{"compound": "SrMgZn2Si2", "space_group": "P-3m1", "system": "(11-20) surface, 4.2 Å film", "method": "DFT-PBEsol", "DOS near E_F (about ±0.2 eV) [states/eV per atom]": 0.167}
{"compound": "(100)-oriented TaAsTe surface", "space_group": "No. 71", "system": "film 7.1 angstroms in thickness", "method": "vdW-DF-C09", "DOS near E_F (about ±0.2 eV) [states/eV per atom]": 0.599}
{"compound": "Sn5In2", "space_group": "No. 71", "method": "GAM", "DOS near E_F (about ±0.2 eV) [states/eV per atom]": 0.491}
{"compound": "ordered GaP0.5As0.5", "system": "(0001) slab, around 13 angstroms thick, outermost gallium swapped out for aluminum", "method": "DFT-PBEsol", "DOS near E_F (about ±0.2 eV) [states/eV per atom]": 0.623}
{"compound": "CeN", "space_group": "Fm-3m", "system": "(110) surface, 5.3 Å film", "method": "DFT-r2SCAN", "remark": "doubtful: two programs disagree under PBEsol", "DOS near E_F (about ±0.2 eV) [states/eV per atom]": 2.372}
{"compound": "PtRuP", "system": "(110) slab, around 8 angstroms thick, outermost platinum swapped out for nickel", "method": "DFT-r2SCAN", "DOS near E_F (about ±0.2 eV) [states/eV per atom]": 0.550}
{"compound": "SnRuLa", "system": "(001) slab, film thickness ~10 Å, plane indexed on the ordered lattice, Lu replacing the outermost La atoms", "method": "DFT-r2SCAN", "DOS near E_F (about ±0.2 eV) [states/eV per atom]": 0.609}
{"compound": "(100)-oriented NiLa3 surface", "space_group": "No. 62", "system": "film 7.0 angstroms in thickness", "method": "DFT-PBEsol", "DOS near E_F (about ±0.2 eV) [states/eV per atom]": 1.214}
{"compound": "CuGe2P3", "space_group": "No. 44", "method": "MS1", "DOS near E_F (about ±0.2 eV) [states/eV per atom]": 0.031}
{"compound": "InBi (indium bismuthide)", "space_group": "No. 187", "method": "r²SCAN+SOC", "DOS near E_F (about ±0.2 eV) [states/eV per atom]": 0.553, "mean Fermi velocity ⟨v_F⟩ [10⁵ m/s]": 9.343}
{"compound": "(101)-oriented Sc3GeN surface", "space_group": "No. 127", "system": "film 7.1 angstroms in thickness", "method": "DFT-PBEsol", "DOS near E_F (about ±0.2 eV) [states/eV per atom]": 0.820}
{"compound": "Ta3MoN4", "space_group": "P2/m", "system": "(110) surface, 10.0 Å film", "method": "DFT-PBEsol", "DOS near E_F (about ±0.2 eV) [states/eV per atom]": 0.398}
{"compound": "(110)-oriented Mn2NbHf surface", "space_group": "No. 225", "system": "film 4.3 angstroms in thickness", "method": "HISS", "DOS near E_F (about ±0.2 eV) [states/eV per atom]": 0.504, "spin polarisation near the Fermi level [%]": 1.09, "max. atomic spin moment m_s [μB]": 3.565}
{"compound": "(10-10)-oriented Ga6LaCa2 surface", "space_group": "No. 191", "system": "film 6.4 angstroms in thickness", "method": "HSEsol", "DOS near E_F (about ±0.2 eV) [states/eV per atom]": 0.714}
{"compound": "U2RhC2", "space_group": "I4/mmm", "system": "(001) surface, 18.5 Å film", "method": "optB86b-vdW", "DOS near E_F (about ±0.2 eV) [states/eV per atom]": 1.654, "spin polarisation near the Fermi level [%]": 58.12, "max. atomic spin moment m_s [μB]": 1.233}
{"compound": "PdCu3", "space_group": "P63/mmc", "method": "WC", "DOS near E_F (about ±0.2 eV) [states/eV per atom]": 0.357}
{"compound": "(110)-oriented Pd2Sc3Mg surface", "space_group": "No. 123", "system": "film 9.5 angstroms in thickness", "method": "DFT-HSE06", "DOS near E_F (about ±0.2 eV) [states/eV per atom]": 0.657}
{"compound": "Zn5Zr4Ca", "space_group": "No. 123", "method": "OFR2", "DOS near E_F (about ±0.2 eV) [states/eV per atom]": 0.408}
{"compound": "(110)-oriented GaMoTa2 surface", "space_group": "No. 123", "system": "film 4.7 angstroms in thickness", "method": "DFT-HSE06", "DOS near E_F (about ±0.2 eV) [states/eV per atom]": 0.632}
{"compound": "(100)-oriented Ni2SmGe2 surface", "space_group": "No. 139", "system": "film 4.1 angstroms in thickness", "method": "HSE12", "DOS near E_F (about ±0.2 eV) [states/eV per atom]": 0.215, "spin polarisation near the Fermi level [%]": 38.74}
{"compound": "In4Rh5Nb", "space_group": "No. 123", "method": "WC", "DOS near E_F (about ±0.2 eV) [states/eV per atom]": 0.566}
{"compound": "LaSn", "space_group": "Cmcm", "system": "(001) surface, 11.0 Å film", "method": "DFT-HSE06", "DOS near E_F (about ±0.2 eV) [states/eV per atom]": 0.613}
{"compound": "AuIn8Bi2", "system": "(100) film, about 8 Å thick (on the ordered crystal's own axes)", "method": "v2-sregTM", "remark": "doubtful", "DOS near E_F (about ±0.2 eV) [states/eV per atom]": 0.612}
{"compound": "(100)-oriented V5Ti surface", "space_group": "No. 65", "system": "film 8.6 angstroms in thickness", "method": "DFT-r2SCAN", "DOS near E_F (about ±0.2 eV) [states/eV per atom]": 1.514}
{"compound": "Fe4Co3", "space_group": "R-3m", "system": "(0001) surface, 17.0 Å film", "method": "DFT-PBEsol", "remark": "doubtful", "DOS near E_F (about ±0.2 eV) [states/eV per atom]": 0.667, "spin polarisation near the Fermi level [%]": -45.94}
{"compound": "BaPdAs", "space_group": "P-6m2", "method": "TM", "DOS near E_F (about ±0.2 eV) [states/eV per atom]": 0.604, "mean Fermi velocity ⟨v_F⟩ [10⁵ m/s]": 4.605}
{"compound": "Au2Pt7", "space_group": "No. 162", "method": "DFT-PBEsol", "DOS near E_F (about ±0.2 eV) [states/eV per atom]": 1.338, "Hill-averaged shear modulus G_H [GPa]": 60.56, "E_VRH [GPa]": 168.7, "elastic tensor component C11 [GPa]": 366.1, "elastic tensor component C12 [GPa]": 213.9, "elastic tensor component C13 [GPa]": 206.0}
{"compound": "(001)-oriented Al5Ru6P surface", "space_group": "No. 71", "system": "film 18.8 angstroms in thickness", "method": "DFT-r2SCAN", "DOS near E_F (about ±0.2 eV) [states/eV per atom]": 0.700}
{"compound": "(001)-oriented AlTaB surface", "space_group": "No. 63", "system": "film 4.6 angstroms in thickness", "method": "v2-sregTM", "remark": "doubtful", "DOS near E_F (about ±0.2 eV) [states/eV per atom]": 0.406}
{"compound": "(110)-oriented AuMoTi2 surface", "space_group": "No. 123", "system": "film 11.3 angstroms in thickness", "method": "DFT-HSE06", "DOS near E_F (about ±0.2 eV) [states/eV per atom]": 0.583}
{"compound": "Ag3SiTe4", "space_group": "Pmn21", "system": "(010) surface, 7.6 Å film", "method": "HSE03", "DOS near E_F (about ±0.2 eV) [states/eV per atom]": 0.278}
{"compound": "CaZrIr2", "space_group": "P4/mmm", "system": "(110) surface, 11.4 Å film", "method": "DFT (LDA)", "DOS near E_F (about ±0.2 eV) [states/eV per atom]": 0.841}